DFT results

1. hafnium tin sulfide HfSn2S6, atomically thin sheet, +2.4% biaxial strain in its plane: PBEsol effective mass of electrons 0.66 m0
2. neon (space group Fm-3m): r2SCAN+D4 effective mass of electrons 0.76 m0; vs experiment: Ne (solid, Fm-3m): electron mass = 0.5 m_e (from Wannier series of methyl iodide impurity, impurity absorption spectra)